{"compound": "O-covered TiN(111) (1 ML O in the sites the next N layer would occupy), 1/3 of the O carrying H", "system": "reaction C5H13O2Si* + H2O → C5H14O3Si + H* at a full inhibitor layer of trimethoxy(propyl)silane (bound by Si(nPr)(OMe)3 + H* → SiC5H13O2* + CH4O; 1.8 per nm²), 1.62 nm² of surface per supercell", "method": "r2SCAN+rVV10", "remark": "other bonds change too", "length of the new H-O bond in the product (shorter of two) [Å]": 0.96, "length of the new H-O bond in the product (longer of two) [Å]": 0.98}
{"compound": "amorphous HfO2 with 6.7 OH per nm²", "system": "reaction C4H11O3Si* + H2O → Si(nBu)(OH)3 + OH* at a full inhibitor layer of butyltrihydroxysilane (bound by Si(nBu)(OH)3 + OH* → SiC4H11O3* + H2O; 4.2 per nm²), 1.19 nm² cell, gas at 10 Pa", "method": "transition-state theory on rev-vdW-DF2//r2SCAN+rVV10", "remark": "r2SCAN+rVV10 missed its lab check on layers' densities and losses; a higher saddle may lie on the way; a lower path may exist; one patch of a glass that a learned potential made; the reference surface relaxed to a lower form", "Arrhenius activation energy for reaction from the adsorbed state (250 °C) [eV]": 0.93, "log10 of the rate constant from the adsorbed state in s⁻¹ at 250 °C": 3.3, "log10(k_rev/s⁻¹) at 250 °C": 9.5, "log10 γ (γ = reaction probability per collision) at 250 °C": -6.4}
{"compound": "bare Cu(111)", "system": "reaction Ru(EtCp)2 → C14H17Ru* + H* (by C-H scission; Ru(EtCp)2 = bis(ethylcyclopentadienyl)ruthenium) at a full inhibitor layer of isopropanol (bound by iPrOH → C3H7O* + ½ H2; 3.4 per nm²), 1.48 nm² cell", "method": "rev-vdW-DF2//r2SCAN+rVV10", "remark": "not checked against measurements; the inhibitors move aside, over an unknown barrier", "energy of the transition state with respect to the separated reactants [eV]": 1.62, "Ea from the adsorbed state [eV]": 2.18, "inhibitor-induced shift in transition-state energy (inhibited minus uninhibited surface, each at its best site) [eV]": 1.28, "reaction energy with the products still adsorbed, referenced to the separated reactants [eV]": 1.02}
{"compound": "Si(100)-(2×1), with one H on each dimer atom, carrying the product of Si-H* + Ru(cymene)(chd) → Si-Ru(cymene)(chd·H)*", "system": "reaction Ru(cymene)(chd·H)* + H2 → Ru(chd·H)(H2)* + cymene (with further changes of bonds), 1.18 nm² of surface per supercell", "method": "ωB97M-V//r2SCAN+rVV10", "remark": "not checked against measurements; a lower path may exist; the precursor's own reaction is doubtful", "Ea from the adsorbed state [eV]": 1.38, "energy of the transition state with respect to the separated reactants [eV]": 1.29}
{"compound": "amorphous SiO2 with 4.1 OH/nm²", "system": "reaction OH* + Si(OH)(OtBu)3 → C12H27O4Si* + H2O (Si(OH)(OtBu)3 = tris(tert-butoxy)(hydroxy)silane) at a full inhibitor layer of (dimethylamino)trimethylsilane (bound by SiMe3(NMe2) + H* → SiC3H9* + C2H7N; 2.8 per nm²), less one molecule per cell,, 10 Pa gas pressure, 1.45 nm² cell", "method": "transition-state theory on optB88-vdW//r2SCAN+rVV10", "remark": "not checked against measurements; one patch of a glass that a learned potential made; the slab has a lower form; with estimated vibrations", "common logarithm of the net per-site reaction rate in s⁻¹ at 150 °C, competition from other reactions ignored": -6.4, "common logarithm of the net per-site reaction rate in s⁻¹ at 250 °C, competition from other reactions ignored": -5.8, "common logarithm of the net per-site reaction rate in s⁻¹ at 350 °C, competition from other reactions ignored": -5.4}
{"compound": "clean W(110) surface", "system": "reaction Ru(tmm)(CO)3 → C7H5O3Ru* + H* (by C-H scission; Ru(tmm)(CO)3 = tricarbonyl(trimethylenemethane)ruthenium) at a full inhibitor layer of butanethiol (bound by BuSH → C4H9S* + ½ H2; 6.1 per nm²), less one molecule per cell,, 1.48 nm² of surface per supercell", "method": "optB88-vdW//r2SCAN+rVV10", "remark": "not checked against measurements; the reference layer relaxed to a lower form", "energy of the transition state with respect to the separated reactants [eV]": 1.32, "Ea from the adsorbed state [eV]": 2.06, "inhibitor-induced shift in transition-state energy (inhibited minus uninhibited surface, each at its best site) [eV]": 5.91, "reaction energy with the products still adsorbed, referenced to the separated reactants [eV]": 0.19}
{"compound": "clean Ru(0001) surface", "system": "reaction [C6H13S]* + Ru(EtCp)2 → EtCp* + [C6H13S]Ru(EtCp) (Ru(EtCp)2 = bis(ethylcyclopentadienyl)ruthenium) at a full inhibitor layer of hexanethiol (bound by HexSH → C6H13S* + ½ H2; 5.7 per nm²), less one molecule per cell,, 10 Pa gas pressure, 1.57 nm² cell", "method": "transition-state theory on rev-vdW-DF2//r2SCAN+rVV10", "remark": "not checked against measurements; an inhibitor lifts off the surface, over an unknown barrier; from a constrained structure, not a true saddle; includes a rearrangement of the surface; the top may be a constrained point on the way into the layer; with estimated vibrations", "log10 of the rate constant from the adsorbed state in s⁻¹ at 250 °C": -21.5}
{"compound": "Mo(110), with half a layer of O in threefold hollows (2×1)", "system": "reaction MoO2Cl2 → MoO2Cl* + Cl* at a full inhibitor layer of aniline (bound by aniline → C6H6N* + ½ H2; 3.9 per nm²), 1.82 nm² cell", "method": "r2SCAN+rVV10", "remark": "not checked against measurements; the inhibitors move aside, over an unknown barrier", "reaction energy with the products still adsorbed, referenced to the separated reactants [eV]": -0.02}